## clean GaAs(110) surface with an adsorbed Zn_4 cluster, lowest-energy structure found, unreacted with the surface
DFT (PBEsol) results
remark: the same calculation in r2SCAN+rVV10 missed its lab check; may include a change of the surface itself; the flat form isn't level
detachment energy of one atom to an isolated adatom: -0.15 eV

## adsorbed Mn4 cluster on the basal plane of monolayer 1T-PtSe2, lowest-energy structure found, unreacted with the surface
r²SCAN+rVV10 results
remark: this method missed its lab check; rests on an intact structure that is metastable against reacting with the surface; its magnetic state differs between methods
detachment energy of one atom to an isolated adatom: 1.19 eV
average energy per atom needed to remove all atoms of the cluster from the surface to vacuum as free atoms: 2.03 eV
ΔE of fission into supported clusters of size 2 and 2: -0.57 eV

## In_4 cluster on β-Si3N4(10-10) with 4.5 NH2 and 4.5 NH groups per nm², lowest-energy structure found, unreacted with the surface
rev-vdW-DF2 results
remark: the same calculation in r2SCAN+rVV10 missed its lab check; may include a change of the surface itself
detachment energy of one atom to an isolated adatom: 1.55 eV

## supported Ru_3 cluster on bare m-WO3(001), lowest-energy structure found, unreacted with the surface
rev-vdW-DF2 results
remark: the same calculation in r2SCAN+rVV10 missed its lab check; an atom lies within the surface; may include a change of the surface itself
detachment energy of one atom to an isolated adatom: 0.75 eV